We ran PET-OMat-S (machine-learned potential) on CoMn3 [P4/nmm] and found that its single-crystal elastic constant C44 is 162.6 GPa, its Voigt-Reuss-Hill Poisson ratio ν_VRH is 0.186, its v_L (polycrystal) is 5.489 km/s, its shear sound speed (polycrystalline) is 3.409 km/s and its Debye temperature (elastic) is 508.1 K.

We ran GFN1-xTB (tight binding) on InP [P63/mmc] and found that its single-crystal elastic constant C44 is 72.49 GPa, its Voigt-Reuss-Hill Poisson ratio ν_VRH is 0.294, its v_L (polycrystal) is 5.051 km/s, its shear sound speed (polycrystalline) is 2.728 km/s and its Debye temperature (elastic) is 330.8 K. As measured, InP (F-43m) has a Poisson's ratio of 0.36, a longitudinal speed of sound of 5.13 km/s and a Debye temperature of 422 K (300 K, calorimetric). As measured, InP (zincblende, F-43m) has a transverse speed of sound of 3.1 km/s (300 K).

When In2Ga4PSb5 [P3m1] is calculated with PET-MAD-S 1.6 (machine-learned potential), the single-crystal elastic constant C44 is 21.91 GPa, the Voigt-Reuss-Hill Poisson ratio ν_VRH is 0.273, the calculated Vickers hardness (empirical relation) is 3.892 GPa, the v_L (polycrystal) is 3.913 km/s, the shear sound speed (polycrystalline) is 2.186 km/s and the Debye temperature (elastic) is 234.6 K.

We ran r²SCAN on TiCo4Cu [F-43m] (on the lattice of TiCo4Pt) (remark: doubtful) and found that its single-crystal elastic constant C44 is 72.84 GPa, its maximum site-projected spin moment is 1.814 μ_B, its Voigt-Reuss-Hill Poisson ratio ν_VRH is 0.333, its v_L (polycrystal) is 5.469 km/s, its shear sound speed (polycrystalline) is 2.738 km/s and its Debye temperature (elastic) is 395.7 K.

When Hf3GeO8 [I-42m] (on the lattice of Hf3SiO8) is calculated with SevenNet-l3i5+D3(BJ) (machine-learned potential), the single-crystal elastic constant C44 is 18.44 GPa, the Voigt-Reuss-Hill Poisson ratio ν_VRH is 0.404, the v_L (polycrystal) is 5.596 km/s, the shear sound speed (polycrystalline) is 2.251 km/s and the Debye temperature (elastic) is 346.2 K.

When Cu2AgSb [P4/mmm] is calculated with PET-OMat-S (machine-learned potential), the single-crystal elastic constant C44 is 24.20 GPa, the Voigt-Reuss-Hill Poisson ratio ν_VRH is 0.384, the v_L (polycrystal) is 3.748 km/s, the shear sound speed (polycrystalline) is 1.627 km/s and the Debye temperature (elastic) is 214.9 K.

We ran MACE-MPA-0 (machine-learned potential) on BaGe2 [P6/mmm] and found that its single-crystal elastic constant C44 is 25.01 GPa and its Voigt-Reuss-Hill Poisson ratio ν_VRH is 0.358.

We ran r²SCAN on Sn2ZnN [P6_3/mmc] and found that its single-crystal elastic constant C44 is 28.68 GPa, its Voigt-Reuss-Hill Poisson ratio ν_VRH is 0.358, its v_L (polycrystal) is 3.570 km/s, its shear sound speed (polycrystalline) is 1.680 km/s and its Debye temperature (elastic) is 215.0 K.